crystal, space group, case, functional, result
Sc3RhZn2, P-3m1, -, r2SCAN meta-GGA, calculated band-gap energy 0.00 eV
ThAuAl2, Cmcm, -, r2SCAN meta-GGA, E_form -0.70 eV per atom
AgBiP2S6, P-1, -, "a photodiode's simulation (drift-diffusion, with HSE06's gap and AMSET on r2SCAN's bands)", photodiode 3 dB bandwidth 0.70 GHz; bandwidth-efficiency product 0.70 GHz; photodiode saturation current density 69.9 A/cm²; quantum efficiency at a wavelength of 355 nm 100 %
tetragonal SiS2, I-42d, -, "B3LYP, of the electrons alone, at long wavelengths", linear birefringence 0.022; refractive index (RI) 2.106
LaCoGe3, I4mm, -, r2SCAN+rVV10, theoretical density 7.52 g/cm^3; E_compound − E_competing phases -57 meV per atom; atomization energy per atom 4.88 eV per atom; Fermi-level density of states 0.35 per eV per atom
InS, P6_3/mmc, -, r2SCAN meta-GGA, net magnetic moment μ 0.00 Bohr magnetons per atom
MgBe2Te3, Cc, -, DD-r2SCANH with spin-orbit coupling, calculated band-gap energy 2.92 eV
Mg3MnTe4, P-4m2, -, r2SCANh, average volume per atom 33.2 Å³/atom
Ti6BN3, P2_1/m, -, r2SCAN meta-GGA, G 115 GPa; modulus of elasticity 293 GPa
zinc-blende InSb, F-43m, (210) surface, r2SCAN meta-GGA, surface energy σ 0.56 J m-2
Ca3Rh2Bi3, P4/mmm, -, r2SCAN+rVV10, average volume per atom 26.4 Å³/atom
ZnGa2S4, P-3m1, -, HSE06+D3, calculated band-gap energy 1.64 eV
BaAu2GeSe4, C222_1, -, HSE06 hybrid DFT, calculated Eg (direct) 1.30 eV; calculated fundamental gap including spin–orbit effects 1.25 eV
Al4SiC4, Pnma, temperature: 300, Boltzmann equation in r2SCAN+rVV10, orientation-averaged phonon thermal conductivity at 300 K from r²SCAN Boltzmann transport calculations 19.24 W/(m K); lowest principal lattice thermal conductivity at 300 K from the phonon Boltzmann equation with r2SCAN force constants 18.58 W/(m K); max/min LTC anisotropy at 300 K (DFT-r2SCAN + BTE) 1.09; mean relative spectral width of the phonon modes at 300 K from Boltzmann transport theory at the r²SCAN level 2.02 %; fraction of the phonon thermal conductivity carried by interband tunneling at 300 K (r2SCAN BTE) 3.81 %
inverse spinel NiFe2O4, Imma, "temperature: 300, mass of: Ni, mass: 6.9", "Boltzmann equation in r2SCAN+U, with Ni's mass set to 6.9", "average frequency-normalised phonon broadening at 300 K from Boltzmann transport in r2SCAN+U with a modified mass for one element 1.17 %; coherence fraction κC/κL at 300 K (r2SCAN+U, BTE, one element's mass changed) 1.17 %; τ_4ph⁻¹/τ_tot⁻¹ of heat-carrying modes (300 K, BTE, r²SCAN+U, modified mass for one element) 3.4 %; κ-weighted median phonon MFP at 300 K with mass substitution on one element (Boltzmann transport, r2SCAN with Hubbard U) 209.4 nm"
Y2GaGe2, Immm, -, optB86b-vdW, average volume per atom 21.3 Å³/atom
TlIn2GaTe4, I222, -, r2SCAN+rVV10, net magnetic moment μ 0.00 Bohr magnetons per atom
Cu2GaBSe4, I-4, -, Boltzmann equation in r2SCAN, max/min LTC anisotropy at 300 K (DFT-r2SCAN + BTE) 1.10; lowest principal lattice thermal conductivity at 300 K from the phonon Boltzmann equation with r2SCAN force constants 5.19 W/(m K); average frequency-normalised phonon broadening at 300 K at the r2SCAN level 1.9 %; orientation-averaged phonon thermal conductivity at 300 K from r²SCAN Boltzmann transport calculations 5.36 W/(m K)
Zr10NiSnSb4(001) surface, I422, no spin, r2SCAN meta-GGA, surface energy σ 1.54 J m-2
La3InTe6, P2_12_12, -, r2SCAN+rVV10, E_form -1.52 eV per atom
NaSi, C2/c, -, r2SCAN meta-GGA, net magnetic moment μ 0.00 Bohr magnetons per atom
Tb3Dy2Te6, C2/m, -, r2SCAN+rVV10, E_form -1.66 eV per atom
CdGa4As4Se, R3m, (11-20) surface, r2SCAN meta-GGA, surface energy σ 0.60 J m-2
Ti2W, P-3m1, -, r2SCAN meta-GGA, average volume per atom 16.3 Å³/atom